First-principles data

Formula; System; Method; Bader net atomic charge of the reacting W at the saddle point [e]; Bader net atomic charge of the reacting Hf at the saddle point [e]; Bader net atomic charge of the reacting N at the saddle point [e]
bare W(110) surface; "reaction Hf(NMe2)4 → Hf(NMe2)3* + NMe2* (Hf(NMe2)4 = tetrakis(dimethylamido)hafnium) at a full inhibitor layer of thiophene (bound by thiophene → C4H4S*; 2.7 per nm²), 1.48 nm² cell"; r²SCAN+rVV10; 0.85; 2.37; -1.18